{"compound": "TbPt2Cu3", "space_group": "P6/mmm", "method": "DFT (r2SCAN)", "formation energy per atom [eV/atom]": -0.60}
{"compound": "ramsdellite TiO2", "space_group": "Pnma", "method": "r2SCAN+rVV10", "density [g/cc]": 3.98, "energy above the convex hull of competing phases [meV per atom]": 63, "energy of cohesion [eV/atom]": 6.86, "measured": "density = 3.87 g/cm³ (TiO2-R (ramsdellite)); TiO2 (rutile, P42/mnm): cohesive energy = 6.63 eV per atom"}
{"compound": "CdZn2Se3", "space_group": "Cc", "system": "Cu on Cd's site", "method": "the study of a defect (r2SCAN+rVV10, along one configuration coordinate)", "FWHM of the defect emission band at 300 K [eV]": 0.23, "defect electron-phonon coupling strength (Huang-Rhys S)": 8.9}
{"compound": "HfRu3B", "space_group": "Pm-3m", "method": "DFT (r2SCAN)", "density [g/cc]": 11.97, "energy above the convex hull of competing phases [meV per atom]": 22, "energy of cohesion [eV/atom]": 6.81, "Fermi-level density of states [per eV per atom]": 0.40}
{"compound": "Pr2Al3Si", "space_group": "Pmm2", "method": "DFT (r2SCAN)", "modulus of rigidity [GPa]": 58, "elastic modulus (E) [GPa]": 138}
{"compound": "LaCoB", "space_group": "P4/nmm", "method": "r2SCAN+rVV10", "K_0 [GPa]": 68}
{"compound": "Zn2BeO3", "space_group": "Cc", "method": "r2SCAN+rVV10", "modulus of rigidity [GPa]": 68, "elastic modulus (E) [GPa]": 179}
{"compound": "UPt4", "space_group": "Imma", "method": "DFT (r2SCAN)", "cell volume per atom [Å³/atom]": 17.6}